Computed values

tetragonal Mo4Ti [No. 87] by DFT (LDA) -> density of states within about 0.2 eV of the Fermi level 0.619 states/eV per atom
hexagonal MoPI [No. 186], sheet, layer count 3 by DFT (LDA) -> density of states within about 0.2 eV of the Fermi level 0.398 states/eV per atom
L10 FePt [P4/mmm], (101) surface, 6.5 Å film by DFT-PBE -> density of states within about 0.2 eV of the Fermi level 0.908 states/eV per atom, spin polarisation near the Fermi level -51.33 %, largest spin moment on one atom 2.935 μB
tetragonal gallium antimonide(100) slab [No. 119], 13.9 Å thick by DFT-PBE -> density of states within about 0.2 eV of the Fermi level 0.450 states/eV per atom